DFT results

DFT-PBEsol gives Cd substituting for Nb in NbTe4 (niobium tetratelluride) in C2/c (on 1 of 6 sublattice sites) an a-axis lattice constant of 9.158 angstrom, a unit-cell edge length b of 9.165 angstrom, a lattice constant c of 6.955 angstrom, an average distance from the dopant site to its 8 nearest neighbors of 3.052 angstrom and a change in average atomic volume of 1.795 %.

HSE06+D3(BJ) gives a two-dimensional structure of InSb3S6 in P21/m (1 ML) an IP of 6.15 eV.

DFT-HSE06 gives Br substituting for S in magnesium silver titanium sulfide (MgAg2TiS4) in I-4 (on 1 of 16 sublattice sites) an a-axis lattice constant of 5.788 angstrom, a lattice constant c of 11.16 angstrom, an average distance from the dopant site to its 4 nearest neighbors of 2.835 angstrom and a change in average atomic volume of 1.930 %.

DFT-r2SCAN gives a (1 0 1)-oriented surface of titanium antimonide (Ti3Sb) in I4/mcm (9.3 Å thick film) a nearest-neighbor distance averaged over all atoms of 2.694 angstrom, a slab thickness d between the centres of the outermost atoms of 7.965 angstrom and a minimum atomic pair distance r_min of 2.600 angstrom.